Computed values

crystal	case	functional	remark	longest Cl-Si bond length within the adsorbate [Å]	Si-H bond length within the adsorbate [Å]
SiHCl3 adsorbed on Si-terminated NbSi2(10-12) precovered with 9.1 Cl per nm²	1.53 nm² cell	rev-vdW-DF2	the surface itself rearranges; the layer rearranges into a lower form than its reference; an adsorbed state may be short-lived; the layer has a lower arrangement that the search missed; the search may have missed a lower arrangement of the layer; may include a further rebuilding of the surface	2.05	1.47